{"formula": "As₃TeS₂", "sg": "P3̄m1", "xc": "rev-vdW-DF2", "formation energy [eV per atom]": -0.1}
{"formula": "Ti₃GeN₂", "sg": "P6₃/mmc", "xc": "DFT (LDA)", "density of states within about 0.4 eV of the Fermi level [states/eV per atom]": 0.462}
{"formula": "Pb₅SrTe₆", "sg": "C2/m", "xc": "hybrid DFT (HSE06)", "calculated band gap [eV]": 1.6}
{"formula": "Au8In2Sb", "sg": "C2/m", "xc": "DFT (PBEsol)", "formation energy [eV per atom]": -0.1}
{"formula": "BaMgCu", "sg": "P4/nmm", "case": "-1% biaxial strain in the (001) plane", "xc": "DFT (r2SCAN)", "lattice constant a [Å]": 4.311, "lattice constant c [Å]": 9.735, "density [g/cm³]": 4.134, "mean distance to the nearest neighbour [Å]": 2.938, "shortest distance from Mg to its first shell of neighbours [Å]": 2.722, "longest distance from Mg to its first shell of neighbours [Å]": 3.048}
{"formula": "Nb₆Al₂MgC₃", "sg": "Cm", "case": "Cm order with 33% unlike pairs", "xc": "hybrid DFT (HSE06)", "calculated band gap [eV]": 0.0}
{"formula": "CuPtBa₂", "sg": "R3m", "xc": "r2SCAN+SOC", "volume [Å³ per atom]": 37}
{"formula": "Cr₅CsSe₈", "sg": "C2/m", "case": "at 0.5 GPa", "xc": "DFT (r2SCAN)", "longest distance from Cr to its first shell of neighbours [Å]": 2.658, "change in volume [%]": -0.950}
{"formula": "NiCoFe₅Mn", "sg": "Immm", "case": "-3% biaxial strain in the (001) plane", "xc": "DFT (PBEsol)", "remark": "doubtful", "energy relative to the unstrained cell [meV/atom]": 12.34}
{"formula": "C₁₀H₁₅N₃S₈", "sg": "P1", "xc": "rev-vdW-DF2", "calculated smallest direct gap [eV]": 1.527}
{"formula": "C₄H₄O₂", "sg": "P1̄", "xc": "rVV10", "calculated smallest direct gap [eV]": 3.754}
{"formula": "Pt₃Ge", "sg": "I4/mcm", "case": "at 6 GPa", "xc": "revTPSS", "calculated band gap [eV]": 0.0}
{"formula": "NiRuTiHf", "sg": "P4mm", "xc": "hybrid DFT (HSE06)", "calculated band gap [eV]": 0.0}
{"formula": "Ta₄BC", "sg": "P4/mbm", "xc": "PET-OMat-S (machine-learned potential)", "remark": "without LO-TO splitting", "highest zone-center phonon frequency [cm⁻¹]": 592}
{"formula": "Ga2Al4N5As", "sg": "Cm", "xc": "DFT (PBEsol)", "volume [Å³ per atom]": 12}
{"formula": "GaAlCr₅Mo", "sg": "Pmm2", "case": "+2.4% biaxial strain in the (001) plane", "xc": "DFT (LDA)", "density of states within about 0.2 eV of the Fermi level [states/eV per atom]": 0.658}